Computed values

compound  system  method  remark  intrinsic Ec from the steepest slope of the path (forward) [MV/cm]  ideal coercive field from the steepest point of the switching energy profile, backward [MV/cm]
scandium-doped wurtzite AlN (27.1% of cation sites)  (0001) film at +1% biaxial strain, one quasi-random Al35Sc13N48 cell, uniform polarization reversal through the layered hexagonal structure  r2SCAN  the same calculation in r2SCAN+rVV10 missed its lab check; real films switch at far lower fields  22.5  22.0
o-ZrO2 (Pca2₁, polar)  (001) film at +1% biaxial strain, uniform polarization reversal through the tetragonal structure  LDA  the same calculation in r2SCAN+rVV10 missed its lab check; real films switch at far lower fields  10.9  11.0
wurtzite GaN with silicon substituted on 18.8% of cation sites and a compensating cation-vacancy concentration of 6.25% of cation sites  stress-free, one quasi-random Ga36Si9N48 cell, uniform polarization reversal through the layered hexagonal structure  r2SCAN  the same calculation in r2SCAN+rVV10 missed its lab check; real films switch at far lower fields  41.4  45.1
Sr-doped polar orthorhombic ZrO2 (Pca2₁) with Sr on 3.12% of cation sites and charge-compensating vacancies on 1.56% of O sites  (111) film at 0% biaxial strain, one quasi-random Zr31SrO63 cell, uniform polarization reversal with oxygen crossing the cation planes, through Pbcm  r²SCAN+rVV10  this method missed its lab check; real films switch at far lower fields  15.7  14.4
cation–anion codoped Pca2₁ HfO2 (Ta on 12.5% of cation sites, N on 6.25% of anion sites)  stress-free, one quasi-random Hf28Ta4O60N4 cell, uniform polarization reversal through the tetragonal structure  PBEsol  the same calculation in r2SCAN+rVV10 missed its lab check; the tetragonal structure is distorted; real films switch at far lower fields  16.1  17.3
wurtzite AlN in which Zn replaces 6.25% of the cations and 2.08% of the N sites are left vacant for charge compensation  stress-free, one quasi-random Al45Zn3N47 cell, uniform polarization reversal through the layered hexagonal structure  LDA  the same calculation in r2SCAN+rVV10 missed its lab check; real films switch at far lower fields  25.5  25.3
Pca2₁ ZrO2 with Y on 6.25% and Nb on 6.25% of the cation sites  stress-free, one quasi-random Zr28Y2Nb2O64 cell, uniform polarization reversal through the tetragonal structure  PBEsol  the same calculation in r2SCAN+rVV10 missed its lab check; probably an upper bound; real films switch at far lower fields  8.9  9.0
Mg-doped polar orthorhombic ZrO2 (Pca2₁) with Mg on 3.12% of cation sites and charge-compensating vacancies on 1.56% of O sites  (111) film at -2% biaxial strain, one quasi-random Zr31MgO63 cell, uniform polarization reversal through the tetragonal structure  r2SCAN  the same calculation in r2SCAN+rVV10 missed its lab check; probably an upper bound; real films switch at far lower fields  6.7  4.8